DFT results

crystal & symmetry & case & theory & remark & result & experiment \\
\hline
Ru$_{2}$CrMg & No. 123 & - & r²SCAN & - & V$_{zz}$ at the Mg nucleus 0.31 ×10²¹ V/m²; asymmetry parameter η of the Mg EFG tensor 0.00; abs(C$_{Q}$) for Mg 1.49 MHz; highest Mg NQR frequency 0.446 MHz; V$_{zz}$ at the Cr nucleus 0.73 ×10²¹ V/m²; asymmetry parameter η of the Cr EFG tensor 0.00 & - \\
Al$_{2}$GaSc$_{6}$ & No. 136 & - & r²SCAN & - & E$_{form}$ -0.37 eV per atom & - \\
Rh$_{2}$FeSr$_{4}$O$_{9}$ & No. 150 & - & r²SCAN+U & - & hole effective mass along [001] 3.6 m_0 & - \\
YRuRhSn & F-43m & 99Ru Mössbauer spectrum & r²SCAN & - & Ru IS vs. Ru metal -0.72 mm/s; quadrupolar coupling constant at the Ru nucleus 0.00 mm/s & - \\
Rb3Mn2Cl7 & I4/mmm & - & HSE06 & - & maximum absolute local magnetic moment on Mn (atomic-sphere integration) 4.45 Bohr magnetons & ordered moment = 4.2 μB (Sr3Ti2O7 type, for Mn, along c, grown from the melt, neutron diffraction) \\
ErTb$_{3}$Li$_{4}$Te$_{8}$ & No. 166 & - & HSE06 & 4f levels left out & bandgap calculated with spin–orbit coupling (SOC) 1.22 eV & - \\
CrBi$_{2}$O$_{6}$ & No. 41 & - & r²SCAN & - & m*$_{DOS}$ (electrons) 2.1 m_0; effective density of states at the conduction band edge at 300 K 7.5e+19 cm^-3; energy offset of the second conduction band from the first 0.00 eV; effective mass of a hole (m*$_{h}$) 3.9 m_0; m$_{dh}$* 4.4 m_0; effective density of states for holes at T = 300 K 2.3e+20 cm^-3 & - \\
Sr2CuAu6Al & C2/m & - & r²SCAN & - & unscreened free-carrier plasma energy ħω_p 4.14 eV; smallest principal Drude plasma energy ħω_p 3.43 eV; lowest-energy plasmon 8.15 eV; LSPR quality factor −ε′/ε″ (λ = 633 nm) 0.48; absorptance averaged over the solar spectrum in the opaque limit 35 %; fraction of daylight transmitted by a 10-nm-thick film 32 % & - \\
Ni$_{3}$Co & No. 25 & - & r²SCAN & - & number of electrons in occupied 3d states per Co atom 7.7; occupied Co 3d band center relative to the Fermi level -3.09 eV; number of electrons in occupied 3d states per Ni atom 8.8; occupied Ni 3d band center relative to the Fermi level -2.47 eV & - \\
Mo$_{2}$La$_{2}$N$_{5}$ & No. 123 & - & r²SCAN & - & number of electrons in occupied 5d states per La atom 1.4; occupied La 5d band center relative to the Fermi level -3.72 eV; number of electrons in occupied 4f states per La atom 0.3; occupied La 4f band center relative to the Fermi level -2.43 eV; number of electrons in occupied 4d states per Mo atom 4.0; occupied Mo 4d band center relative to the Fermi level -4.30 eV & - \\
Y8GeSi3Se4 & R-3m & - & r²SCAN & - & ε$_{2}$ at 3 eV excluding the intraband (Drude) term 8.0; ε$_{2}$ at 5 eV excluding the intraband (Drude) term 7.0 & - \\
Ag$_{2}$CeRb$_{2}$S$_{4}$ & No. 12 & - & r²SCAN+SOC & - & spin splitting of the valence band 0.00 meV; valence-band spin-splitting strength α$_{v}$ 0.00 eV Å; conduction band spin-splitting energy 0.00 meV; SOC-induced spin-splitting parameter α (conduction band) 0.00 eV Å & - \\